Calculated properties

DyI<sub>3</sub> (space group P-31m, #162) | rev-vdW-DF2 | volume 42 Å³ per atom
PbCu5O6 (space group Imma) | r2SCAN meta-GGA | largest altermagnetic splitting 0.08 eV | mean altermagnetic splitting 0.011 eV | lead of the best altermagnetic order over the best other 2.7 meV per magnetic atom
Fe<sub>2</sub>Ge<sub>3</sub>As<sub>3</sub> (space group C2, #5) | r2SCAN meta-GGA | calculated band gap 0.2 eV
Sb4Te3Se3 (space group R3m) | r2SCAN+rVV10 | volume 30 Å³ per atom
LuCo4B4 (space group P42/nmc) | r2SCAN meta-GGA | density 8.89 g/cm³
RhP3 (space group Im-3) | DFT (PBE) | shear modulus 97 GPa | Young's modulus 240 GPa
LiMn<sub>2</sub>BO<sub>6</sub> (space group Fdd2, #43) | r2SCAN+U | largest atomic moment 2.50 μB | magnetisation 0.00 T | lead of parallel spins over the best other order -4 meV per magnetic atom
ScRuP (space group P-62m, #189) | DFT (PBE) | net magnetic moment 0.0 μB per atom
CuCrCl<sub>4</sub>F (space group C2/c, #15) | r2SCAN+U | largest atomic moment 2.42 μB | magnetisation 0.00 T | lead of parallel spins over the best other order -16 meV per magnetic atom
U2Rh3Si (space group R-3m) | DFT (PBE) | largest atomic moment 1.33 μB | magnetisation 0.37 T | size of the spin polarisation at Fermi level 33 % | lead of parallel spins over the best other order 16 meV per magnetic atom
Sc<sub>2</sub>IrGa<sub>8</sub> (space group P4/mmm, #123), ISPIN = 1 | r2SCAN meta-GGA | formation energy -0.5 eV per atom
K<sub>3</sub>RuO<sub>5</sub> (space group P6<sub>3</sub>mc, #186) | r2SCAN meta-GGA | net magnetic moment 0.0 μB per atom
CaMn<sub>2</sub>F<sub>6</sub> (space group Immm, #71) | HSE06 hybrid DFT | calculated least direct gap 5.87 eV
La<sub>2</sub>HgSb<sub>4</sub> (space group P-4m2, #115) | r2SCAN meta-GGA | formation energy -0.9 eV per atom
CsFeTiO<sub>4</sub> (space group Cc, #9) | r2SCAN meta-GGA | net magnetic moment 0.0 μB per atom
CsPt<sub>2</sub>O<sub>3</sub> (space group P-3m1, #164) | r2SCAN+rVV10 | volume 18 Å³ per atom
Cr<sub>2</sub>Nb<sub>4</sub>O<sub>13</sub> (space group C2/m, #12) | r2SCAN+U | volume 13 Å³ per atom
ZnAlCrO<sub>4</sub> (space group P-4m2, #115) | r2SCAN+U | calculated least direct gap 3.76 eV
Y<sub>3</sub>SbSe<sub>6</sub> (space group Pm, #6) | HSE06 hybrid DFT | calculated least direct gap 1.96 eV
bixbyite-type Zr<sub>2</sub>ON<sub>2</sub> (space group Ibca, #73) | r2SCANh | volume 13 Å³ per atom
CuSi<sub>4</sub>P<sub>3</sub> (space group Pc, #7) | r2SCAN meta-GGA | density 3.03 g/cm³ | energy above competing phases 6 meV/atom | cohesive energy 4.29 eV/atom
SrCoZnIn<sub>4</sub> (space group P4/mmm, #123) | r2SCAN meta-GGA | net magnetic moment 0.0 μB per atom
BaHgSe<sub>2</sub> (space group I4/mcm, #140) | r2SCAN+rVV10 | net magnetic moment 0.0 μB per atom
CsMg4Sb2P (space group P4/mmm) | r2SCAN+rVV10 | volume 29 Å³ per atom